formula  space group  case  method  result
GeSi3O8  Cmmm  -0.75% uniaxial strain along [010]  HSE06+D3(BJ)  calculated direct band gap 5.664 eV
1T-tantalum diselenide  -  -  optB88-vdW  D(E) averaged from about 0.2 eV below to about 0.2 eV above E<sub>F</sub> 0.567 states/eV per atom; average band velocity magnitude at E<sub>F</sub> 4.760 10⁵ m/s